(010)-oriented Ag2GeTe3 surface (Cc), slab thickness = 13.3 Å by r2SCAN meta-GGA → ionization potential 5.13 eV
Na2CdSiS4 (I-42m) by DFT (PBEsol) → energy of formation -0.92 eV per atom
TiMoGa (I4mm) by SG4 → density of states within about 0.4 eV of the Fermi level 0.926 states/eV per atom
(110)-oriented K2NaIrH6 surface (Fm-3m), slab thickness = 5.7 Å by r²SCAN+SOC → ionization potential 3.69 eV
ZrTaSn2Se8 (P2/m), Zr_i^{×}, 36-atom cell, μi = μi(pure element) by OFR2 (remark: doubtful: it includes the strain energy of another functional's geometry) → defect formation energy -2.55 eV
Cs2PtP2 (Cmcm) by r2SCAN meta-GGA → calculated widest gap near the Fermi level 1.088 eV, calculated gap between filled and empty levels 1.088 eV
Sr2YRh4Sb3 (P-4m2), V_Sb^{×} (5-fold site), 30-atom supercell by HISS → density of states within about 0.4 eV of the Fermi level 0.432 states/eV per atom
ScPtGaAl (Cmc21), (010) surface, 9.7 Å film by HSE06 hybrid DFT → calculated band gap 0.00 eV
(100)-oriented Ti2WB2 surface (P4/mbm), slab thickness = 12.0 Å by r²SCAN+D3(BJ)-ATM → density of states within about 0.2 eV of the Fermi level 0.514 states/eV per atom
ordered HfS0.25Se1.5Te0.25 (Cm), two-dimensional (2D) nanosheet, number of layers: 1 by r²SCAN+D3(BJ) → ionization potential 5.44 eV
MgZn5SSe5 (Pm) by HSE06 hybrid DFT → calculated band gap 2.57 eV
Sc6InAlN8 (P-42m), neutral Sc vacancy (site 3 of 3), 32-atom cell, from the pure elements by LAK (remark: doubtful: it includes the strain energy of another functional's geometry) → defect formation energy 10.88 eV
(10-10)-oriented CoMoAs2 surface (P6_3/mmc), slab thickness = 5.9 Å by MACE-MPA-0 (machine-learned potential) → surface energy 1.35 J/m²
Co2AgAl (P-6m2) by PET-OMat-S (machine-learned potential) → shear modulus (Hill average) 53.04 GPa, Young's modulus (Hill average) 139.9 GPa, elastic constant C11 208.0 GPa, elastic constant C12 116.3 GPa, elastic constant C13 70.94 GPa, elastic constant C33 228.7 GPa
Mg2BeCd3Te6 (P3m1) by r2SCAN meta-GGA → energy of formation -0.66 eV per atom
Cd4Hg2SeTe5 (P3m1), Te_Hg^{×} (next to 1 Se and 3 Te), 36-atom cell, μi = μi(pure element) by r2SCAN meta-GGA → defect formation energy 1.66 eV
Rb3MnH5 (I4/mcm) by optB88-vdW (remark: not the ground state) → largest spin moment on one atom 4.163 μB
(010)-oriented CoPdNi3 surface (Cm), slab thickness = 6.4 Å by EAM (force field) → surface energy 1.95 J/m²
ZrAg2 (I4/mmm) by HSEsol → calculated band gap 0.00 eV
ordered Hf0.5Ti0.5SiO4 (Immm) by DFT-LDA (remark: doubtful: it includes the strain energy of another functional's geometry) → energy of formation -3.31 eV per atom
TiPtTe4 (P-3m1), Sb_Pt, 1/4 substitution by rev-vdW-DF2 → density of states within about 0.4 eV of the Fermi level 0.506 states/eV per atom
(10-10)-oriented AgCuF6 surface (R-3), slab thickness = 4.5 Å by HISS → net moment 0.00 μB per atom
Fe2Pt5Ge (Pbam), Al substituting for Ge, 1 in 4 by HSE12s → density of states within about 0.4 eV of the Fermi level 0.185 states/eV per atom, net spin moment of the cell 0.002 μB, largest spin moment on one atom 3.674 μB
NaBeP (P-6m2) by r2SCAN meta-GGA (remark: doubtful) → hole mass (harmonic mean over directions) 0.609 m_e